First-principles data

Compound	Case	Method	E − E(R3m) [meV per atom]
wurtzite carborundum	wurtzite starting geometry	PET-MAD-S 1.6+D3(BJ) (machine-learned potential)	10.19